hexagonal Zr2InN (P63/mmc), under biaxial strain of -1% in the (11-20) plane; r²SCAN (remark: without LO-TO splitting); top zone-centre optical mode 523 1/cm
monoclinic ordered Ge0.25Si0.75O2 (P2/m); r²SCAN; calculated bandgap 4.81 eV
tetragonal Mo2Ge (P4/nmm); vdW-DF2; mean atomic volume 17.1 A^3/atom
tetragonal Ca2HgNP (P4/mmm); GGA-PBEsol; lowest ω_opt(Γ) (< 0 if imaginary) -26.65 1/cm
orthorhombic TiVMo2N2 (Imm2); PET-OMAD-S (machine-learned potential); formation enthalpy -0.84 eV/atom
trigonal NbPt2Se3Te3 (P3m1); rev-vdW-DF2; mean atomic volume 24.6 A^3/atom
tetragonal AgPbSeF (P4/nmm), under biaxial strain of -1.5% in the (001) plane; N12; total energy per atom referenced to zero strain 2.387 meV per atom; half-trace of the in-plane stress tensor (compression negative) -1.202 GPa
cubic Pd7Zn (Fm-3m); HSE (remark: without LO-TO splitting); top zone-centre optical mode 236 1/cm
rhombohedral Rb2InSbI6 (R3), external pressure of 1 GPa; GGA-PBEsol (remark: without LO-TO splitting); top zone-centre optical mode 123 1/cm
tetragonal Y3Ru2Ni (P4/mmm); rMGGAC; DOS near E_F (about ±0.2 eV) 0.379 states/eV per atom
tetragonal CaMg2Ag2 (I4/mmm), under biaxial strain of +2% in the (100) plane; GGA-PBEsol (remark: doubtful: the k-mesh, or the interpolation on it, may be too coarse); total energy per atom referenced to zero strain 2.890 meV per atom; half-trace of the in-plane stress tensor (compression negative) 0.753 GPa
triclinic ScBi2SbS6 (P1), ε_[001] = +1.2%, uniaxial; HSE; calculated direct band gap 2.527 eV
orthorhombic MgPtZn (Amm2); HSE; calculated bandgap 0.00 eV
rhombohedral AgGaSSe (R3m); MGGAC; DOS near E_F (about ±0.2 eV) 0.472 states/eV per atom
Sc4La3BiO12 (P1), +2% biaxial strain in the (001) plane, other dimensions held; GGA-PBEsol; lowest ω_opt(Γ) (< 0 if imaginary) 52.34 1/cm; average high-frequency dielectric constant 5.270; orientationally averaged refractive index in the long-wavelength limit 2.296
orthorhombic Zr2TiNb6 (Fmmm); HSEsol; DOS near E_F (about ±0.2 eV) 1.152 states/eV per atom
cubic Li2IrSb (F-43m); HSE; formation enthalpy -0.50 eV/atom
orthorhombic MgHgCdS3 (Imm2); GGA-PBEsol (remark: doubtful); average high-frequency dielectric constant 6.467; orientationally averaged refractive index in the long-wavelength limit 2.543
MgLaCu2Al (I-4m2); HSE; lowest ω_opt(Γ) (< 0 if imaginary) 103.7 1/cm
PtGe2 (Fm-3m); GGA-PBEsol; formation enthalpy -0.35 eV/atom
monoclinic Ca3Mg3Ag2Au4 (Cm); HSE; DOS near E_F (about ±0.4 eV) 0.385 states/eV per atom; formation energy referenced to the R-3m phases of CaMgAu2 and CaMgAg2 -11.61 meV per atom
hexagonal ordered Cu3Al0.5Ga0.5 (P-6m2); PET-MAD-S 1.6 (machine-learned potential); elastic stiffness constant C44 63.23 GPa; Poisson's ratio from the Hill-averaged bulk and shear moduli 0.284; polycrystalline longitudinal sound velocity 5.151 km s⁻¹; v_t (polycrystal) 2.829 km s⁻¹; Debye temperature derived from elastic moduli 409.1 K
PtCuIn4 (I422); r²SCAN; formation enthalpy -0.27 eV/atom
orthorhombic ordered WTa0.5Nb0.5C2 (Pmmm); r²SCAN; DOS near E_F (about ±0.2 eV) 0.399 states/eV per atom
monoclinic MoNb2N3 (Cm); GGA-PBEsol; polycrystalline longitudinal sound velocity 8.635 km s⁻¹; v_t (polycrystal) 5.035 km s⁻¹; Debye temperature derived from elastic moduli 762.0 K
HfAuCu4 (F-43m); MACE-MPA-0 (machine-learned potential); formation enthalpy -0.26 eV/atom
cubic ScCl3 (Pm-3m); HSE; calculated direct band gap 4.629 eV
rhombohedral ordered Cd0.2Zn0.8Se0.4Te0.6 (R3m), ε_[1-100] = -2%, uniaxial; PET-OMat-S (machine-learned potential) (remark: without LO-TO splitting); top zone-centre optical mode 213 1/cm
MgCd2BeS4 (Pm); HSE; calculated direct band gap 3.052 eV
tetragonal ordered Mg0.5Cd0.5SnP2 (I-4); GGA-PBEsol (remark: without LO-TO splitting); top zone-centre optical mode 360 1/cm
trigonal ordered In0.5Ga0.25Al0.25P (P3m1), external pressure of 8 GPa; HSE; volume change -8.264 %
rhombohedral RbAlSe2 (R-3m); PET-OMat-S (machine-learned potential); elastic stiffness constant C44 21.85 GPa; Poisson's ratio from the Hill-averaged bulk and shear moduli 0.267; polycrystalline longitudinal sound velocity 4.038 km s⁻¹; v_t (polycrystal) 2.278 km s⁻¹; Debye temperature derived from elastic moduli 255.1 K